At the r2SCAN level, Fe4Ni3Pt4 [Immm] shows a states at the Fermi level of 0.66 per eV per atom. According to r2SCAN, Fe4Zn [Fmmm] has a unscreened plasma energy of free electrons of 6.28 eV, a least unscreened plasma energy over polarisations of 5.46 eV, a lowest plasmon of 15.44 eV, a plasmonic quality −ε1/ε2 at 633 nm of 0.32, a sunlight absorbed by an opaque piece of 36 % and a daylight through a 10 nm film of 27 %. According to r2SCAN, CuThSi [#187] has a states at the Fermi level per eV per atom of its element (Th 6d) of 1.11, a states at the Fermi level per eV per atom of its element (Th 5f) of 0.19, a states at the Fermi level per eV per atom of its element (Cu 3d) of 0.11 and a states at the Fermi level per eV per atom of its element (Si 3p) of 0.17. At the HSE06 level, GdCuOS [P4/nmm] shows a theoretical band gap of 2.76 eV. At the r2SCAN level, Sr2Ir2Si2B [C2/m] shows a mean Bader charge (Sr) of 1.40 e, a mean Bader charge (Ir) of -1.80 e, a mean Bader charge (Si) of 0.35 e and a mean Bader charge (B) of 0.10 e. At the r²SCAN+rVV10 level, Zr$_6$Cs$_4$BBr$_{17}$ [#113] shows a distance to the next valence band of 0.00 eV. At the r2SCAN level, Ga$_5$MnSc$_2$ [#139] shows a resistivity times mean free path along worst axis of 19.0 ×10⁻¹⁶ Ω m². At the r²SCAN+rVV10 level, RhLaBr [#166] shows a plasma frequency of 0.26 eV, a rms Fermi velocity of 1.70 ×10⁵ m/s, a lowest plasma frequency of 0.22 eV and a highest plasma frequency of 0.27 eV.